Calculated properties

At the DFT (PBEsol) level, Mg5Zn2S7 (Immm) (remark: doubtful) shows a hole mass (harmonic mean over directions) of 0.598 m_e.
At the mBJ level, Pb2HfTiO6 (Fm-3m) shows a hole mass (harmonic mean over directions) of 0.553 m_e.